{"compound": "DyBi2O4Br", "space_group": "P4/mmm", "method": "r2SCAN", "remark": "4f levels left out", "first-order pressure coefficient of the electronic gap [meV/GPa]": -37.1, "theoretical hydrostatic deformation potential of the gap (dE_g/dlnV) [eV]": 2.49, "theoretical V(∂Eg^dir/∂V) [eV]": 1.74, "incompressibility K [GPa]": 67.0}
{"compound": "C2H12BI3N2", "space_group": "P2_1/m", "method": "r2SCAN+rVV10 shifted to the HSE06 gap", "theoretical E_onset − Eg [eV]": 0.04, "lowest photon energy with direct absorption coefficient α_dir ≥ 10 μm⁻¹ [eV]": 1.85, "limiting efficiency of a 0.5-micrometre-thick solar cell based on the direct absorption spectrum [%]": 26.2}